Simulation summary

We ran r2SCAN on Mn2CoB2 (manganese cobalt boride) in P4/mbm and found that its mean atomic volume is 9 A^3/atom.
We ran r2SCAN on NbGe5 (niobium germanide) in Cmcm and found that its mean atomic volume is 20 A^3/atom.
We ran HSE06 on CdZnS2 in Pna21 and found that its mean atomic volume is 23 A^3/atom.
When As2LaMn2NdTe2 in P21/m is calculated with r2SCAN+rVV10, the mean atomic volume is 27 A^3/atom.
When Mn2FeRuO6 (manganese iron ruthenium oxide) in R-3 is calculated with r2SCAN+U, the mean atomic volume is 11 A^3/atom.
When CrCoIrPdPtZn3 in P4mm is calculated with r2SCAN, the mean atomic volume is 14 A^3/atom.
We ran r2SCAN+rVV10 on As2IrMgSe6 in Pca21 and found that its mean atomic volume is 21 A^3/atom.
When GeLi2O5Zn2 in Pnma (no spin) is calculated with r2SCAN, the mean atomic volume is 11 A^3/atom.